A neutral Sb vacancy (next to 3 B) in InB4Sb5 (Cm) (30-atom cell) was studied in DFT-PBEsol, where its density of electronic states g(E) within roughly 0.4 eV on either side of the Fermi level equals 0.153 states/eV per atom.
Within DFT-PBEsol, W substituting for Ni in Ni2SiO4 (Fd-3m) (25% W) (remark: doubtful: the moment doesn't fit the electron count, so bands are partly filled on this k-mesh) is found to have a calculated occupied-unoccupied gap of 0.000 eV.
A neutral missing tin atom in Co₃BSn (Pm-3m) (35-atom simulation cell) was studied in DFT-PBEsol, where its density of electronic states g(E) within roughly 0.4 eV on either side of the Fermi level equals 0.873 states/eV per atom, its spin polarization P close to the Fermi level equals -16.44 %, its total spin moment per cell equals 4.745 μ_B and its largest on-site spin moment equals 0.342 μ_B.
HfZr3O8 (I-42m) was studied in M06-SX, where its calculated bandgap energy equals 6.5 eV.
The (101) surface of K3OBr (P4/mbm) (10.6 Å film) was studied in hybrid DFT (HSE06), where its electron affinity χ equals 0.8 eV.
Within PET-OMat-S (machine-learned potential), a neutral vanadium-on-palladium antisite defect (site 4 of 5) in VPd₁₄Al (P4/mmm) (pure-element reservoirs, 32-atom supercell) is found to have a formation enthalpy of -0.7 eV.
Within DFT-PBEsol, a neutral missing gold atom (site 2 of 4) in Au₈Cu₄Bi (C2/m) (26-atom simulation cell) is found to have a density of electronic states g(E) within roughly 0.4 eV on either side of the Fermi level of 0.368 states/eV per atom.
The (10-10) facet of YScPt (P-62m) (12.2 Å thin film) was studied in DFT-PBEsol, where its γ_surf equals 1.3 J m⁻².
The (010) facet of Ta₂Ti₃C₅ (Immm) (8.7 Å thin film) was studied in MS0 (remark: doubtful: it includes the strain energy of another functional's geometry), where its γ_surf equals 1.7 J m⁻².
Within DFT-PBEsol, Na₃LuCl₆ (R-3) is found to have a heat of formation of -2.0 eV per atom.
An ultrathin sheet of CdMn₂Br₆ (P-31m) (thickness of 2 layers) was studied in LAK, where its magnetization M equals 1.1 Bohr magnetons per atom.
Within DFT-PBEsol, a (110) film of Ti4IrCu (about 8 Å thick) is found to have a work function of 4.1 eV.
Within DFT-PBEsol, the (110) facet of Pd₄Te (P-42₁c) (7.6 Å thin film) is found to have a γ_surf of 1.3 J m⁻².
Within DFT (r2SCAN), Co4CuAl5 (C2/m) is found to have a cell parameter a of 6.972 Å, a unit cell dimension b of 4.023 Å, a c of 8.567 Å, a ρ_calc of 6.235 g/cc, a ⟨dNN⟩ of 2.437 Å and a mean separation ⟨d⟩ between copper and its 8 closest neighbors of 2.487 Å.
A neutral Hf interstitial in MgHfPt2Bi2 (Fdd2) (24-atom cell, from the pure elements) was studied in PET-OMat-S (machine-learned potential), where its formation enthalpy equals 2.1 eV.
Within DFT-PBEsol, a neutral missing titanium atom in TiMo₇ (P4/mmm) (in the molybdenum-rich limit, using a cell of 32 atoms) is found to have a formation enthalpy of 3.5 eV.
Within DFT (LDA), SrNiH₆ (R-3m) is found to have a calculated minimum direct band gap of 2.478 eV.
The (010) facet of Zr₂FeSi₂ (C2/m) (7.7 Å thin film) was studied in DFT (r2SCAN) (remark: doubtful: the cells may be in different spin or electronic states, so their differences needn't come from the stated change), where its γ_surf equals 2.3 J m⁻².
Within PET-OMat-S (machine-learned potential), ZrTiSb₂ (P2₁) is found to have a K0 of 103 GPa.
calcium metatantalate (C2/m) was studied in r²SCAN+D3(BJ)-ATM, where its electron effective mass m* equals 1.21 m₀.
The (010) facet of La₂Sb (Pnma) (10.1 Å thin film) was studied in DFT-PBEsol, where its work function equals 3.1 eV.
Within DFT-PBEsol, a neutral Si vacancy in TaSi2 (P3212) (27-atom cell) is found to have a density of electronic states g(E) within roughly 0.4 eV on either side of the Fermi level of 0.303 states/eV per atom.
Within DFT (r2SCAN), Ca substituting for Sr (next to 7 Zn) in Sr4MgZn3 (Pmm2) (1 in 16) is found to have an energy of substitution of 0.0 eV.
HfTiAg₁₀ (I4/mmm) was studied in SevenNet-0 (machine-learned potential), where its average volume per atom equals 18 Å3/atom.